First-principles data

According to r2SCAN meta-GGA, Pb2Sn4Zn2SeS7 (P1) has a longest distance from Zn to its first shell of neighbours of 2.530 Å.
At the HSE06 hybrid DFT level, orthorhombic copper zinc tin sulfide (Cu$_2$ZnSnS$_4$) (Pmn2$_1$) shows a longest distance from Zn to its first shell of neighbours of 2.365 Å.
At the r2SCAN meta-GGA level, orthorhombic Zn$_2$CuAu (Pmmn) (-0.8% biaxial strain in the (001) plane) shows a longest distance from Zn to its first shell of neighbours of 2.787 Å.
According to r2SCAN meta-GGA, Ba5ZnCd5 (Amm2) (-1% biaxial strain in the (001) plane) has a longest distance from Zn to its first shell of neighbours of 2.845 Å and a strain normal to the (001) plane of 1.038 %.
According to r2SCAN meta-GGA, Cd6MgZnS6Se2 (Fmm2) (+2.4% biaxial strain in the (010) plane) has a longest distance from Zn to its first shell of neighbours of 2.404 Å and a strain normal to the (010) plane of -2.223 %.
At the r2SCAN+D3(BJ) level, triclinic C$_5$H$_{12}$Cl$_2$N$_4$OZn (P-1) (at 6 GPa) shows a longest distance from Zn to its first shell of neighbours of 2.245 Å and a change in volume of -19.81 %.
At the r2SCAN meta-GGA level, orthorhombic ordered Sr$_2$InZn$_3$Sn$_{1.5}$Ge$_{2.5}$ (Fmm2) (-0.75% biaxial strain in the (001) plane) shows a longest distance from Zn to its first shell of neighbours of 2.841 Å and a strain normal to the (001) plane of 0.396 %.
At the r2SCAN meta-GGA level, monoclinic Al$_8$Au$_2$PdZnY$_4$ (Cm) (+3% uniaxial strain along [001]) shows a longest distance from Zn to its first shell of neighbours of 3.145 Å and a mean transverse strain of -0.666 %.